First-principles data

We ran RPBE//r2SCAN+rVV10 on the ligand transfer O* + CF4 → O-CF3* + F*, which hands F to a top Mo atom (originally bonded to 6 O) on bare α-MoO3(010) (1.29 nm² cell) (remark: not checked against measurements; the slab may be too thin) and found that its adsorption energy before reaction (negative if bound) is 0.29 eV and its reaction energy (from the separated reactants to the product) is 1.32 eV.
We ran rev-vdW-DF2//r2SCAN+rVV10 on the reaction O-H* + SiMe3Cl → O-SiMe3* + HCl (first ligand exchange) on hydroxylated monoclinic-phase HfO₂ (1̄11), OH site density 2.3 per nm² terminal plus 2.3 per nm² bridging (1.31 nm² simulation cell) (remark: not checked against measurements) and found that its adsorption energy before reaction (negative if bound) is -0.68 eV, its reaction energy (from the separated reactants to the separated products) is -0.26 eV, its reaction energy (from the separated reactants to the adsorbed products, before desorption) is -0.77 eV and its desorption energy of the gaseous product is 0.51 eV.
When the reaction O-GaMe2* + H2O → O-GaMe(OH)* + CH4 (co-reactant's ligand exchange; following O-H* + GaMe3 → O-GaMe2* + CH4; the grafted Ga is bonded to one O and one OH of the surface) on SiO₂(101) surface (α-cristobalite) bearing 4.9 OH/nm² as single silanols (1.63 nm² simulation cell) is calculated with HSE06-D3(BJ)//r2SCAN+rVV10 (remark: not checked against measurements), the adsorption energy before reaction (negative if bound) is -0.90 eV, the reaction energy (from the separated reactants to the separated products) is -0.58 eV, the reaction energy (from the separated reactants to the separated products, at the best site found) is -1.08 eV, the reaction energy (from the separated reactants to the adsorbed products, before desorption) is -0.75 eV and the desorption energy of the gaseous product is 0.17 eV.
We ran rev-vdW-DF2//r2SCAN+rVV10 on the reaction H2S → SH* + H* (dissociative adsorption) on clean α-Al₂O₃(0001) surface (1.37 nm² simulation cell) (remark: not checked against measurements) and found that its adsorption energy before reaction (negative if bound) is -0.92 eV, its reaction energy (from the separated reactants to the product) is -1.29 eV and its reaction energy (from the separated reactants to the product, at the best site found) is -1.48 eV.
We ran HSE06-D3(BJ)//r2SCAN+rVV10 with a ωB97M-V cluster correction on the etch step (*N)2(*NH)Si(SH) + HF(g) → (*N)2SiF(SH) + *NH2 (HF breaking the Si-N back bond (to *NH)) on NH₂/NH-terminated β-Si₃N₄(0001) (6.0 NH₂/nm², 6.0 NH/nm²) (lateral cell size: 1.50 nm²) (remark: not checked against measurements) and found that its adsorption energy before reaction (negative if bound) is -0.69 eV and its reaction energy (from the separated reactants to the product) is 1.42 eV.
When the reaction SiCl4(g) → SiCl3* + Cl* (dissociative adsorption) at the two atoms of one dimer (bare Si and bare Si) on hydrogen-passivated (2×1) reconstruction of the silicon (001) surface, outside the reaction site (2.36 nm² simulation cell) is calculated with HSE06-D3(BJ)//r2SCAN+rVV10 (remark: not checked against measurements), the adsorption energy before reaction (negative if bound) is -0.55 eV and the reaction energy (from the separated reactants to the product) is -2.86 eV.
When the reaction SiH2Cl2(g) → SiH2Cl* + Cl* (dissociative adsorption; SiH2Cl goes to the C atom and Cl to the Si atom) at the two atoms of one dimer (bare Si and bare C) on hydrogen-passivated (2×1) reconstruction of the silicon (001) surface, outside the reaction site (2.36 nm² simulation cell) is calculated with ωB97M-V//r2SCAN+rVV10 (remark: not checked against measurements), the adsorption energy before reaction (negative if bound) is -0.54 eV and the reaction energy (from the separated reactants to the product) is -2.53 eV.
When the reaction O-H* + MoO2Cl2 → O-MoO2Cl* + HCl (first ligand exchange) on hydroxylated m-ZrO₂(1̄11), OH_br density = 4.5 nm⁻² (br = bridging) (1.33 nm² simulation cell) is calculated with rev-vdW-DF2//r2SCAN+rVV10 (remark: not checked against measurements), the adsorption energy before reaction (negative if bound) is -2.14 eV, the reaction energy (from the separated reactants to the separated products) is -1.67 eV, the reaction energy (from the separated reactants to the adsorbed products, before desorption) is -2.02 eV and the desorption energy of the gaseous product is 0.35 eV.
When the reaction SiCl4(g) → SiCl3* + Cl* (dissociative adsorption; SiCl3 goes to the Ge atom and Cl to the Si atom) at neighbouring atoms of two dimers in one row (bare Si and bare Ge) on hydrogen-passivated (2×1) reconstruction of the silicon (001) surface, outside the reaction site (2.36 nm² simulation cell) is calculated with RPBE//r2SCAN+rVV10 (remark: not checked against measurements), the adsorption energy before reaction (negative if bound) is 0.20 eV and the reaction energy (from the separated reactants to the product) is -1.60 eV.
We ran HSE06-D3(BJ)//r2SCAN+rVV10 on the etch step (*Ge)2(*GeBr)GeBr + HBr(g) → (*Ge)2GeBr2 + *GeHBr (HBr breaking the Ge-Ge dimer bond) on Ge(100)(2×1) with two Br atoms per dimer (one on each Ge) (lateral cell size: 1.28 nm²) (remark: not checked against measurements) and found that its adsorption energy before reaction (negative if bound) is -0.23 eV and its reaction energy (from the separated reactants to the product) is 0.34 eV.
When the etch step *GaCl2 + *O + HCl(g) → *GaCl2-Cl + *O-H (HCl splitting its H-Cl bond; once the site has reacted with 2 HCl) on bare a-InGaZnO₄ slab (in-plane supercell area: 1.16 nm2) is calculated with rev-vdW-DF2//r2SCAN+rVV10 (remark: not checked against measurements; one patch of a glass that a learned potential made), the adsorption energy before reaction (negative if bound) is -0.73 eV.
When the reaction O-H* + GaEt3 → O-GaEt2* + C2H6 (first ligand exchange) on hydroxylated rutile SnO₂(110) at terminal and bridging OH coverages of 4.7 and 4.7 per nm² (1.29 nm² simulation cell) is calculated with HSE06-D3(BJ)//r2SCAN+rVV10 (remark: not checked against measurements; sensitive to the slab's thickness), the adsorption energy before reaction (negative if bound) is -1.08 eV.
We ran ωB97M-V//r2SCAN+rVV10 on the reaction N2H4(g) → NH2* + NH2* (dissociative adsorption; NH2 goes to the Ga atom and NH2 to the N atom) at two top atoms that surface each other across a trough (bare Ga and bare N) on clean GaN(10-10) (1.32 nm² cell) (remark: not checked against measurements) and found that its adsorption energy before reaction (negative if bound) is -2.11 eV and its reaction energy (from the separated reactants to the product) is -1.65 eV.
We ran rev-vdW-DF2//r2SCAN+rVV10 on the reaction OH* + aniline → NHPh* + H2O (surface group's replacement) on hydroxylated wurtzite ZnO(0001) (5.6 bridging OH nm⁻²) (1.08 nm² simulation cell) (remark: not checked against measurements; a more strongly bound state lies off this path; the polar slab has an unscreened field) and found that its adsorption energy before reaction (negative if bound) is -1.43 eV.
We ran RPBE//r2SCAN+rVV10 on the reaction Mg(C5H5)2(g) + H* → MgC5H5* + C5H6(g) (exchange with a surface group; the molecule's C atom bonds to the surface group's H atom, and the rest of the molecule stays on the surface) at a surface Al atom on H-precovered AlN(0001) (0.75 ML H coverage, 1.00 nm² surface cell) (remark: not checked against measurements) and found that its adsorption energy before reaction (negative if bound) is -0.19 eV.